{"formula": "Cd2Zn3S2Se3", "sg": "Imm2", "xc": "r²SCAN", "mean electron mass [m_e]": 0.14}
{"formula": "Hf5Si4", "sg": "P6_3/mcm", "xc": "SevenNet-0 (machine-learned potential)", "energy of formation [eV/atom]": -0.73}
{"formula": "Cs2TlSb (100) surface", "sg": "Imm2", "case": "11.5 Å thick", "xc": "r²SCAN", "calculated band gap [eV]": 0.39}
{"formula": "LiOsF6", "sg": "R-3", "case": "Cl replacing F (Cl_F), 16.7% Cl doping", "xc": "r²SCAN", "lattice constant c [Å]": 14.02, "mean distance from the doped site to its 2 nearest neighbours [Å]": 2.569, "change in volume per atom [%]": 27.70}
{"formula": "ZrPt6Cu", "sg": "P4/mmm", "xc": "HISS", "density of states within about 0.4 eV of the Fermi level [states/eV per atom]": 0.569}
{"formula": "Ga7AlP4As4", "sg": "R3m", "case": "neutral Ga antisite on the P site (Ga_P) (site 4 of 4), 48-atom supercell", "xc": "r²SCAN", "mean outward shift of the defect site's first shell of neighbours [Å]": 0.058, "largest shift of a host atom [Å]": 0.079}
{"formula": "SnGe3Se3Te (010) surface", "sg": "Cm", "case": "4.1 Å thick", "xc": "GGA-PBEsol", "surface energy [J/m2]": 0.27}
{"formula": "Ag2Cu2In", "sg": "R-3m", "xc": "GGA-PBEsol", "energy of formation [eV/atom]": 0.16}
{"formula": "Sb2Te3", "sg": "Fdd2", "case": "(100) surface, 9.9 Å film", "xc": "GGA-PBEsol", "surface energy [J/m2]": 0.39}
{"formula": "La2CuGa4Al3", "sg": "P-4m2", "xc": "N12", "remark": "doubtful: the average over energy may be far from the value at the Fermi level itself, and can even change the other way", "density of states within about 0.4 eV of the Fermi level [states/eV per atom]": 0.376}
{"formula": "Ca3Rh8In", "sg": "R3m", "case": "Pt substituting for Rh (site 2 of 4), 1 in 32", "xc": "HSEsol", "density of states within about 0.4 eV of the Fermi level [states/eV per atom]": 0.576}
{"formula": "WCoPt", "sg": "Imm2", "case": "(110) surface, 10.9 Å film", "xc": "LDA", "density of states within about 0.2 eV of the Fermi level [states/eV per atom]": 0.942}
{"formula": "CoCu2", "sg": "I4/mmm", "case": "(001) surface, 5.5 Å film", "xc": "LDA", "net moment [μB/atom]": 0.56}
{"formula": "CaGaI3", "sg": "C2/m", "case": "neutral Ca vacancy (V_Ca), 30-atom supercell, referenced to the pure elements", "xc": "r²SCAN", "defect formation energy [eV]": 4.85}
{"formula": "Co2NiCu3 (11-20) surface", "sg": "P3m1", "case": "7.4 Å thick", "xc": "HSE", "remark": "doubtful: it includes the strain energy of another functional's geometry", "surface energy [J/m2]": 1.54}
{"formula": "Ga2SSeTe", "sg": "Cm", "xc": "GGA-PBEsol", "energy of formation [eV/atom]": -0.47}